Simulation summary

wurtzite aluminium nitride, Ti-Zn pair (Ti_Al–Zn_Al), charge +1, spin 1/2, about Cs symmetry, nucleus: Al with 4 N at 1.87 to 1.91 Å, 1.91 Å from the atom with the most spin
functional: hybrid DFT (HSE06)
remark: the isotropic part lacks core polarization
principal ²⁷Al hyperfine value (smallest in size): -22.0 MHz
principal ²⁷Al hyperfine value (middle in size): -25.5 MHz
principal ²⁷Al hyperfine value (largest in size): -26.3 MHz

alpha-aluminium oxide, Ru at an interstitial site, charge -1, spin 1/2, about C1 symmetry, nucleus: Al with 4 O at 1.78 to 2.00 Å and 1 Ru at 2.28 Å, 2.28 Å from the atom with the most spin
functional: hybrid DFT (HSE06)
remark: this charge is never the stable one; the isotropic part lacks core polarization
principal ²⁷Al hyperfine value (smallest in size): -17.2 MHz
principal ²⁷Al hyperfine value (middle in size): -19.6 MHz
principal ²⁷Al hyperfine value (largest in size): -21.6 MHz